| formula | symmetry | system | theory | remark | result | experiment |
|---|---|---|---|---|---|---|
| tin germanide Sn3Ge2 | Cm | neutral V_Sn (site 2 of 6), Ge-rich case, periodic cell with 30 atoms | DFT (r2SCAN) | - | formation energy 2.15 eV | - |
| SrNi2In2 | C2/m | (001) surface, 9.6 Å film | WC | - | work function φ 3.85 eV | - |
| CuHg2AlTe4 | Pmn21 | - | B1WC | - | calculated VBM–CBM gap 0.95 eV | - |
| yttrium indium aluminum nitride Y2InAlN4 | Pm | neutral V_In, periodic cell with 32 atoms | hybrid DFT (HSE06) | - | calculated E_gap (HOMO-LUMO) 0.958 eV; cell spin magnetic moment 3 μB; maximum local spin moment 0.649 μB | - |
| Cs2CaCl2I2 | I4/mmm | - | DFT (r2SCAN) | - | average volume per atom 41.2 A^3/atom | - |
| Ni6Ge2Si | P-62m | (10-10) face, thickness t = 11.1 Å | HSE12s | - | DOS near EF (about ±0.2 eV) 0.285 states/eV per atom | - |
| PtNi2 | I41/amd | (001) surface, 11.0 Å film | DFT (r2SCAN) | - | work function φ 5.26 eV | - |
| InSbTe3 | Pnma | - | HSE06+D3(BJ) | - | electron effective mass m* 0.31 m_0 | - |
| titanium carbide Ti8C5 | R-3m | Ga_Ti (3-fold site), 1 of 16 replaced | PET-OMat-S (machine-learned potential) | - | substitutional energy 1.69 eV | - |
| copper(I) oxide | Cmcm | (100) face, thickness t = 3.7 Å | r²SCAN+D4 | - | VBM depth below vacuum 5.35 eV | Cu2O (Pn-3m): ionisation energy = 5.15 eV (photoemission threshold) |
| Ba-Mg-Ag-Sn compound Ba2MgAg3Sn4 | P-4m2 | neutral V_Ag (5-fold site), vs. pure elements, 30 atoms/cell | hybrid DFT (HSE06) | doubtful: it includes the strain energy of another functional's geometry | formation energy 0.92 eV | - |
| V-Sn compound V8Sn | - | film, in (101) orientation,, ≈12-Å-thick layer, film plane {310} in the underlying cubic frame | DFT (PBEsol) | - | unit-cell edge length a 9.070 angstrom; length of lattice vector b 9.565 angstrom; mean distance to the closest neighbouring atom 2.432 angstrom; thickness between the outermost atoms 9.961 angstrom | - |
| ZnGePAs | Cc | (010) face, thickness t = 7.8 Å | WC | doubtful: it includes the strain energy of another functional's geometry | γ_surf 0.76 J m⁻² | - |
| sodium lead sulfide Na2Pb2S3 | C2/m | - | BLYP | - | electron effective mass m* 0.50 m_0 | - |
| WReS2Se2 | Cm | 2D form, 2 monolayers | MS-B86bl | - | calculated VBM–CBM gap 0.00 eV | - |
| Cs2SrSn2Se4 | C2/m | - | HISS | - | electron effective mass m* 0.35 m_0 | - |
| Y2Mo2Ge2C | - | film, in (100) orientation,, film thickness ~9 Å, plane indexed on the ordered lattice, W replacing the outermost Mo atoms | hybrid DFT (HSE06) | - | work function φ 3.54 eV | - |
| Cd8S5SeTe2 | Pmm2 | - | SevenNet-0 (machine-learned potential) | - | Voigt–Reuss–Hill shear modulus 12.85 GPa; E_Hill 35.15 GPa; Poisson's ratio (Voigt–Reuss–Hill average) 0.368; polycrystalline longitudinal sound velocity 3.510 km/s; transverse elastic wave velocity in the polycrystal 1.604 km/s; Debye temperature ΘD from the average sound velocity 175.2 K | - |
| silver tin selenide Ag4Sn2Se5 | C2/m | Bi_Sn, 1 of 6 replaced | DFT (r2SCAN) | - | substitutional energy -0.03 eV | - |
| Ti6SiC2N2 | C2/m | - | DFT (r2SCAN) | - | average volume per atom 11.9 A^3/atom | - |
| Mg-Pt-In compound MgPtIn4 | I4/mcm | (100) face, thickness t = 10.3 Å | vdW-DF2 | doubtful: it includes the strain energy of another functional's geometry | γ_surf 0.30 J m⁻² | - |
| orthorhombic PtSi | Pnma | Na substituting for Si, 1 in 16 | DFT (r2SCAN) | - | substitutional energy 0.33 eV | - |
| titanium tin oxide Ti6Sn2O | Fm-3m | (111) face, thickness t = 4.8 Å | DFT (r2SCAN) | - | work function φ 4.43 eV | - |
| Ga2Al5As2Sb5 | R3m | neutral Al-on-Sb antisite (site 2 of 5), 42-atom cell | DFT (PBEsol) | doubtful: it relaxed to a cell whose proportions differ from the given one's by over 8% | calculated E_gap (HOMO-LUMO) 0.000 eV | - |
| zirconium titanium vanadium nitride ZrTiV2N4 | R-3m | B_N (next to 3 Ti and 3 Zr), x_B = 4.17% | OFR2 | doubtful: the cells may differ in a second way, such as a distortion that only some of them made, so their differences needn't come from the stated change | DOS near EF (about ±0.4 eV) 0.560 states/eV per atom | - |
| tantalum | Fd-3m | - | hybrid DFT (HSE06) | - | DOS near EF (about ±0.4 eV) 0.980 states/eV per atom | - |
| Co-Sn compound Co3Sn7 | Im-3m | Sb_Sn (7-fold site), 1 of 28 replaced | hybrid DFT (HSE06) | - | DOS near EF (about ±0.4 eV) 0.297 states/eV per atom | - |
| Pt8Ag | I4/mmm | neutral B interstitial, 27-atom cell, Pt-rich | r²SCAN+D3(BJ) | doubtful: it includes the strain energy of another functional's geometry | formation energy -0.61 eV | - |
| HfZr3Sb2As2 | P3m1 | Zn substituting for As (next to 6 Zr), 1 in 8 | r²SCAN+SOC | - | DOS near EF (about ±0.4 eV) 0.406 states/eV per atom | - |
| tellurium trioxide | R-3c | In_Te, 1 of 8 replaced | rev-vdW-DF2 | doubtful: it includes the strain energy of another functional's geometry | substitutional energy 3.38 eV | - |
| sodium bismuth zirconium oxide NaBiZr2O6 | C2/m | neutral V_Zr, periodic cell with 30 atoms | hybrid DFT (HSE06) | - | average displacement of first-nearest-neighbor atoms away from the defect site 0.395 angstrom; largest atomic shift in the host crystal 2.005 angstrom | - |
| Yb-Pd compound Yb3Pd4 | R-3 | neutral He_i, periodic cell with 28 atoms | DFT (PBEsol) | doubtful | DOS near EF (about ±0.4 eV) 6.570 states/eV per atom | - |